Computed values

B2 RuV, starting prototype: CsCl
functional: DFT (r2SCAN)
elastic stiffness constant C44: 103.4 GPa
Poisson's ratio (Voigt–Reuss–Hill average): 0.356
longitudinal wave speed cL in a polycrystal: 6.414 km s⁻¹
transverse elastic wave velocity in the polycrystal: 3.031 km s⁻¹
elastic Debye temperature θD: 427.9 K

GaSc3 (space group Pm-3m)
functional: DFT (PBEsol)
elastic stiffness constant C44: 47.76 GPa
Poisson's ratio (Voigt–Reuss–Hill average): 0.253
longitudinal wave speed cL in a polycrystal: 5.428 km s⁻¹
transverse elastic wave velocity in the polycrystal: 3.119 km s⁻¹
elastic Debye temperature θD: 378.9 K